DFT results

In2AlF9 [P321] | r²SCAN | In 5s PDOS per atom integrated over occupied states: 0.4 | mean energy of the filled indium 5s states measured from the valence band edge: -4.56 eV | In 5p PDOS per atom integrated over occupied states: 0.5 | mean energy of the filled indium 5p states measured from the valence band edge: -2.53 eV | Al 3p PDOS per atom integrated over occupied states: 0.5 | mean energy of the filled aluminum 3p states measured from the valence band edge: -2.86 eV
La2CrRh3As4 [P-4m2] | r²SCAN | Rh 4d PDOS per atom integrated over occupied states: 8.3 | occupied Rh 4d band center relative to the Fermi level: -2.87 eV | As 4s PDOS per atom integrated over occupied states: 1.5 | occupied As 4s band center relative to the Fermi level: -11.76 eV | As 4p PDOS per atom integrated over occupied states: 3.5 | occupied As 4p band center relative to the Fermi level: -4.03 eV
Mg10In6Ga [P-31m] | r²SCAN | In 5s PDOS per atom integrated over occupied states: 1.6 | occupied In 5s band center relative to the Fermi level: -5.51 eV | In 5p PDOS per atom integrated over occupied states: 3.1 | occupied In 5p band center relative to the Fermi level: -2.58 eV | Ga 4s PDOS per atom integrated over occupied states: 1.7 | occupied Ga 4s band center relative to the Fermi level: -5.83 eV
Fe-1212 (Sr2YCu2FeO7) [Ima2] | r²SCAN+U | Y 4d PDOS per atom integrated over occupied states: 1.2 | mean energy of the filled yttrium 4d states measured from the valence band edge: -3.39 eV | Cu 3d PDOS per atom integrated over occupied states: 9.2 | mean energy of the filled copper 3d states measured from the valence band edge: -3.74 eV | Fe 3d PDOS per atom integrated over occupied states: 5.8 | mean energy of the filled iron 3d states measured from the valence band edge: -5.16 eV
CaRhTeO6 [P-31c] | r²SCAN | O 2p PDOS per atom integrated over occupied states: 5.0 | mean energy of the filled oxygen 2p states measured from the valence band edge: -3.50 eV
Ni2V4O9 [Cc] | r²SCAN+U | Ni 3d PDOS per atom integrated over occupied states: 8.2 | mean energy of the filled nickel 3d states measured from the valence band edge: -3.87 eV | V 3d PDOS per atom integrated over occupied states: 3.0 | mean energy of the filled vanadium 3d states measured from the valence band edge: -3.26 eV | O 2p PDOS per atom integrated over occupied states: 5.0 | mean energy of the filled oxygen 2p states measured from the valence band edge: -4.60 eV
SbAs2P [Pm] | r²SCAN+rVV10 | As 4p PDOS per atom integrated over occupied states: 3.2 | occupied As 4p band center relative to the Fermi level: -4.07 eV | P 3p PDOS per atom integrated over occupied states: 3.5 | occupied P 3p band center relative to the Fermi level: -3.86 eV
AmB4O7 [Pmn2_1] | r²SCAN | Am 6d PDOS per atom integrated over occupied states: 0.7 | mean energy of the filled americium 6d states measured from the valence band edge: -7.11 eV | Am 5f PDOS per atom integrated over occupied states: 7.0 | mean energy of the filled americium 5f states measured from the valence band edge: -0.16 eV | B 2p PDOS per atom integrated over occupied states: 0.8 | mean energy of the filled boron 2p states measured from the valence band edge: -10.04 eV